First-principles data

Bi₂Ti₄V [I4/mcm] | DFT (PBEsol) (remark: without LO-TO splitting) | highest phonon wavenumber at q = 0 (without LO–TO splitting): 374 cm^-1